compound	system	theory	remark	shortest C–W distance between the molecule and the surface (C in the molecule, W in the surface) [Å]	shortest Ru–W distance between the molecule and the surface (Ru in the molecule, W in the surface) [Å]	Δz of the precursor's Ru from the undisturbed layer's top heavy atom, positive above it [Å]	adsorbate net charge from Bader analysis [e]
bare tungsten(110)	bis(ethylcyclopentadienyl)ruthenium adsorbed on a full inhibitor layer of trimethoxy(propyl)silane (bound by Si(nPr)(OMe)3 → SiC5H13O2* + CH2O* + ½ H2; 2.0 per nm²), less one molecule per cell,, 1.48 nm² of surface per supercell	r2SCAN+rVV10	the reference layer relaxed to a lower form	2.20	2.44	-3.3	-1.52